hexagonal Nb<sub>2</sub>RuTi<sub>3</sub> (space group No. 194) / HSE06 / formation energy -0.3 eV per atom
tetragonal LiLa<sub>2</sub>AuO<sub>2</sub>S<sub>2</sub> (space group No. 115) / MACE-MPA-0+D3(BJ) (machine-learned potential) / formation energy -2.4 eV per atom